Compound & Space group & System & Functional & Mean tensile surface stress (τ$_{11}$ + τ$_{22}$)/2 [N/m] \\
\hline
Ca$_{3}$Ge$_{2}$As$_{4}$(10$\bar{1}$) surface & P2$_{1}$/c & terminated by Ge over Ge and CaAs$_{2}$ & r2SCAN & 0.6 \\
Sc$_{4}$Pd$_{3}$Zn(104) surface & P4/mmm & terminated by Sc$_{4}$Pd$_{3}$Zn over Sc$_{4}$Pd$_{3}$Zn & r2SCAN & 1.6 \\
Sr4CaTe5 & I4/mmm & (112) surface, ending in half a plane of CaTe over SrTe & r2SCAN+rVV10 & 0.5 \\
Li$_{2}$Sn$_{5}$(100) surface & P4/mbm & terminated by a half-occupied layer of Sn over Sn and Li & r2SCAN & 0.8 \\
LaCuMnSe3 & P21/m & (100) surface, ending in Se over Mn, Se and La & r2SCAN & 0.3 \\
SrSc$_{3}$(BO$_{3}$)$_{4}$(01$\bar{1}$2) surface & R32 & terminated by a half-occupied layer of O over ScB, a half-occupied layer of O and O & r2SCAN & 0.7 \\
LaCu$_{2}$O$_{4}$(001) surface & I4$_{1}$/a & terminated by a half-occupied layer of Cu over 2 O & r2SCAN & 1.2 \\
AlB2-type MgB$_{2}$(10$\bar{1}$1) surface & P6/mmm & terminated by B over Mg & r2SCAN & 0.7 \\
shandite-type Co$_{3}$InSnS$_{2}$(0001) surface & - & terminated by a half-occupied layer of In over S & r2SCAN & 1.2 \\
Mg$_{5}$Zn(100) surface & P4/mmm & terminated by a half-occupied layer of Mg$_{2}$Zn over 3 Mg & r2SCAN & 0.7 \\
Y3Mg3Ir2Pd & P-62m & (10-10) surface, ending in Y over Ir & r2SCAN & 0.4 \\
Sc$_{5}$SiO$_{5}$(010) surface & C2/m & terminated by Sc$_{5}$SiO$_{5}$ over Sc$_{5}$SiO$_{5}$ & r2SCAN & 2.1 \\
Nb$_{2}$C(001) surface & Pbcn & terminated by Nb over C & r2SCAN & 2.3 \\
La$_{3}$AuSiS$_{7}$(10$\bar{1}$0) surface & P6$_{3}$ & terminated by S over S and La & r2SCAN & 0.4 \\
Y$_{4}$N$_{3}$(01$\bar{1}$11) surface & R$\bar{3}$m & terminated by Y over N & r2SCAN+rVV10 & 2.0 \\
NiAs-type AlAs(10$\bar{1}$1) surface & - & terminated by a half-occupied layer of Al over As & r2SCAN & -0.8 \\